First-principles data

compound & functional & remark & n-SBH [eV] & p-SBH [eV] \\
\hline
Ca on ZnO(10-10) & r²SCAN with HSE06 band edges & this method failed its lab check & -0.54 & 3.04 \\
I4/m Ti5Te4(110) on P4mm BaTiO3(210) & r²SCAN+rVV10 with HSE06 band edges & this method failed a lab check: a barrier's change between two metals on one substrate & 0.10 & 3.18 \\